Fe4Pd3Pt2 [C2/m]; r2SCAN meta-GGA; abs(m<sub>spin</sub>) on Fe (SOC) 3.30 Bohr magnetons; abs(m<sub>spin</sub>) on Pd (SOC) 0.32 Bohr magnetons; abs(m<sub>spin</sub>) on Pt (SOC) 0.41 Bohr magnetons; spin contribution to the total magnetic moment with SOC 14.39 μB per formula unit
RbLiPuBr<sub>5</sub> [C2/c]; r2SCAN+rVV10; abs(m<sub>spin</sub>) on Pu (SOC) 4.63 Bohr magnetons; spin contribution to the total magnetic moment with SOC 4.85 μB per formula unit
PdUSe4 [P2/m]; r2SCAN+rVV10; abs(m<sub>spin</sub>) on U (SOC) 1.25 Bohr magnetons
AgPtPuO6 [P-31c]; r2SCAN meta-GGA; abs(m<sub>spin</sub>) on Pu (SOC) 1.25 Bohr magnetons
Na<sub>3</sub>Ac<sub>2</sub>PuTe<sub>6</sub> [C2/m]; r2SCAN+rVV10; abs(m<sub>spin</sub>) on Pu (SOC) 4.81 Bohr magnetons; spin contribution to the total magnetic moment with SOC 4.87 μB per formula unit
CeNiSn<sub>3</sub> [Cmmm]; r2SCAN meta-GGA; abs(m<sub>spin</sub>) on Ce (SOC) 1.02 Bohr magnetons
BiMg2CrO6 [Cmcm]; r2SCAN+U; abs(m<sub>spin</sub>) on Cr (SOC) 0.77 Bohr magnetons; spin contribution to the total magnetic moment with SOC 1.00 μB per formula unit
PuRhIrGe2 [I-4m2]; r2SCAN meta-GGA; abs(m<sub>spin</sub>) on Pu (SOC) 4.84 Bohr magnetons; spin contribution to the total magnetic moment with SOC 5.20 μB per formula unit
K<sub>3</sub>PuSi<sub>2</sub>O<sub>7</sub> [Cmcm]; r2SCAN meta-GGA; abs(m<sub>spin</sub>) on Pu (SOC) 4.27 Bohr magnetons; spin contribution to the total magnetic moment with SOC 4.86 μB per formula unit
RbNiSbF6 [P3]; r2SCAN+U; abs(m<sub>spin</sub>) on Ni (SOC) 1.73 Bohr magnetons; spin contribution to the total magnetic moment with SOC 2.00 μB per formula unit
K2CdU2Se6 [C2/m]; r2SCAN+rVV10; abs(m<sub>spin</sub>) on U (SOC) 1.88 Bohr magnetons; spin contribution to the total magnetic moment with SOC 3.78 μB per formula unit
Rb<sub>3</sub>Ag<sub>2</sub>PuCl<sub>9</sub> [C2/m]; r2SCAN+U; abs(m<sub>spin</sub>) on Pu (SOC) 4.01 Bohr magnetons; spin contribution to the total magnetic moment with SOC 3.87 μB per formula unit